Calculated properties

Na2Sn(PO4)2 (P-3), (01-11) face by DFT-r2SCAN -> surface energy 0.54 J/m2
Cu4Ga3AlTe8 (C2), H in an interstitial position by the study of a defect (r2SCAN+rVV10, against HSE06's band edges) -> defect's formation energy in mid-gap, under the growth that favours it 1.81 eV
NbSbO5 (Cc) by DFT-HSE06 -> energy of formation -2.01 eV/atom
Sn3NbOF11 (P1) by DFT-r2SCAN -> hole self-trapping energy 1.43 eV, depth of the self-trapped hole's level 3.23 eV